harmonic transition-state theory on rev-vdW-DF2 run on CH2C(CH)O* + O* → CH2C(C)O* + OH* on Ru(0001) (remark: this method missed its lab check on barriers) finished: log10 of the forward rate constant in s⁻¹ (200 °C, per site at unit coverages) = -1.8, log10 of the forward rate constant in s⁻¹ (300 °C, per site at unit coverages) = 0.8, log10 of the forward rate constant in s⁻¹ (400 °C, per site at unit coverages) = 2.7, log10 of the backward rate constant in s⁻¹ (300 °C, per site at unit coverages) = 4.5
harmonic transition-state theory on rev-vdW-DF2 run on reaction CH4* → CH3* + H* on Mo(110) precovered with 5.3 CH3 per nm², slab area 1.12 × 10⁻¹⁴ cm² per cell (remark: this method missed its lab check on clean surfaces' barriers; the barrier may be too high, as the path starts above the reactants' lowest state) finished: log10 of the forward rate constant in s⁻¹ (200 °C) = 0.5, log10 of the forward rate constant in s⁻¹ (300 °C) = 2.2, log10 of the forward rate constant in s⁻¹ (400 °C) = 3.4, log10 of the backward rate constant in s⁻¹ (300 °C, per site at unit coverages) = 4.6, log10 of the reaction probability per collision from the gas (300 °C, if the layer doesn't block it) = -9.3